Computed values

Q: What does r2SCAN+rVV10 give for a neutral Se vacancy defect in Hg2 K4 Po1 Se1 (R3̄m, No. 166) (selenium-rich environment)?
A: The formation enthalpy is 3.8 eV.

Task: estimate the r2SCAN result for As4 Cu1 Fe3 Mn4 (Pm, No. 6).
Answer: bulk elastic modulus 89 GPa

Q: What does HSE06 give for O8 Rb2 V3 (P4bm, No. 100)?
A: The calculated energy band gap is 2.9 eV.

Task: estimate the HSE06 result for Mg6SnO8 (Fm-3m).
Answer: calculated energy band gap 5.6 eV

Q: What does r2SCAN give for ordered W₀.₃₇₅Mo₀.₆₂₅ (Pmm2, No. 25)?
A: The density is 13.60 g cm⁻³, the signed distance to the hull of all other phases (positive above) is 7 meV atom⁻¹, the cohesion energy is 6.51 eV atom⁻¹ and the electronic density of states at the Fermi level N(EF) is 0.51 per eV per atom.

Q: What does r2SCAN give for a neutral Ir vacancy in Y6Ir17 (P-6m2) (Ir-rich)?
A: The formation enthalpy is 0.5 eV.

Q: What does HSE06 give for Ba1 Cu1 Lu1 S3 (Cmcm, No. 63)?
A: The calculated energy band gap is 2.1 eV.

Q: What does r2SCAN give for Nb2 O8 Ti1 Zn1 (P4̄m2, No. 115)?
A: The calculated energy band gap is 1.7 eV.